Calculations on the Hg_Au defect in Pd-Au-In compound Pd₃Au₂In₂ (space group R-3m) (substitution level 1/8) with r2SCAN+rVV10 yield an electronic DOS in a window of about ±0.4 eV centered on the Fermi energy of 0.330 states/eV per atom. Calculations on the Sc_Zr defect in Zr-Ti-Zn-Ga compound ZrTiZnGa (space group I-4m2) (substitution level 1/8) with HSE12s yield an electronic DOS in a window of about ±0.4 eV centered on the Fermi energy of 0.587 states/eV per atom. With AM05, we obtain for Zn substituting for Ni (next to 4 B, 4 Fe and 7 Ni) in FeNi3B2 (space group C2) (16.7% Zn) an electronic DOS in a window of about ±0.4 eV centered on the Fermi energy of 0.649 states/eV per atom, a spin polarization near EF of -26.89 %, a net μ_spin per cell of 3.539 μB and a maximum local spin moment of 1.784 μB. Calculations on the Nb_Ta defect (site 1 of 2) in TiTaC (titanium tantalum carbide) (space group R3m) (substitution level 1/8) with HSE12 yield an electronic DOS in a window of about ±0.4 eV centered on the Fermi energy of 0.389 states/eV per atom. With HSE06 hybrid DFT, we obtain for the Vac_Hf⁰ defect (site 1 of 2) in Hf₃Ta₂C₅ (hafnium tantalum carbide) (space group C2/m) (30-site supercell) an electronic DOS in a window of about ±0.4 eV centered on the Fermi energy of 0.134 states/eV per atom. Calculations on the Vac_Sn⁰ defect in MnSnSe₄ (manganese tin selenide) (space group C2/m) (36-site supercell) with r2SCAN+rVV10 (remark: doubtful) yield an electronic DOS in a window of about ±0.4 eV centered on the Fermi energy of 0.323 states/eV per atom and a net μ_spin per cell of 14.36 μB. With r2SCAN meta-GGA, we obtain for the Vac_Au⁰ defect in Ti-Fe-Au compound TiFe₄Au (space group F-43m) (24-site supercell) (remark: doubtful) an electronic DOS in a window of about ±0.4 eV centered on the Fermi energy of 0.653 states/eV per atom, a spin polarization near EF of -56.47 %, a net μ_spin per cell of 35.21 μB and a maximum local spin moment of 2.721 μB. Calculations on Ge substituting for Si (site 2 of 2) in Ti5Si4 (space group P41212) (1 in 16) with DFT (PBEsol) yield an electronic DOS in a window of about ±0.4 eV centered on the Fermi energy of 0.627 states/eV per atom. Calculations on As substituting for Te in 1T-HfTe2 (space group P-3m1) (1 in 18) with SOGGA yield an electronic DOS in a window of about ±0.4 eV centered on the Fermi energy of 0.252 states/eV per atom. With HSE06+D3(BJ), we obtain for the Vac_Sn⁰ defect in tin sesquiselenide (Sn₂Se₃) (space group R-3m) (35-site supercell) an electronic DOS in a window of about ±0.4 eV centered on the Fermi energy of 0.238 states/eV per atom. Calculations on the Ni_Ir defect in La-Ir-Al compound LaIrAl₂ (space group R3m) (substitution level 1/16) with r2SCAN meta-GGA yield an electronic DOS in a window of about ±0.4 eV centered on the Fermi energy of 0.645 states/eV per atom. Calculations on the Mg-Zn compound Mg₄Zn₃ (space group P6/mmm) with v2-sregTM yield an electronic DOS in a window of about ±0.4 eV centered on the Fermi energy of 0.327 states/eV per atom. With r2SCAN+rVV10, we obtain for the Fe-Pd-Ni compound Fe₂Pd₂Ni₅ (space group C2/m) an electronic DOS in a window of about ±0.4 eV centered on the Fermi energy of 0.729 states/eV per atom, a spin polarization near EF of -63.95 % and a maximum local spin moment of 3.221 μB. With HISS, we obtain for Pt substituting for Pd (site 1 of 5) in Pd7Ag5 (space group Pmm2) (1 in 21) an electronic DOS in a window of about ±0.4 eV centered on the Fermi energy of 0.425 states/eV per atom. Calculations on TiSn₃S₈ (titanium tin sulfide) (space group C2/m) with rVV10 (remark: doubtful: it relaxed to a cell whose proportions differ from the given one's by over 8%) yield an electronic DOS in a window of about ±0.4 eV centered on the Fermi energy of 0.197 states/eV per atom. With AM05, we obtain for the Se_Cr⁰ defect (site 2 of 2) in Cr₃Se₄ (chromium selenide) (space group P-1) (28-site supercell) an electronic DOS in a window of about ±0.4 eV centered on the Fermi energy of 0.487 states/eV per atom, a spin polarization near EF of 5.51 %, a net μ_spin per cell of 2.948 μB and a maximum local spin moment of 2.958 μB.